PET-OMat-S (machine-learned potential) run on tetragonal SnNi2Cu (P4/mmm) (remark: doubtful: the cell and its end members may not have kept one structure) finished: Ni3Sn–Cu3Sn mixing energy (Pm-3m endmembers as reference) = -14.73 meV/atom